## mercury technetium fluoride (Hg2TcF6) (P-1)
DFT (r2SCAN) results
sizes of spin moments (with spin-orbit coupling, Tc): 1.70 μB